First-principles data

Formula & Symmetry & System & Functional & Remark & Enthalpy of formation [eV/atom] \\
\hline
HfNbV2O8 & P2 & spins ferromagnetic & r2SCAN meta-GGA & doubtful: it includes the strain energy of another functional's geometry & -2.95 \\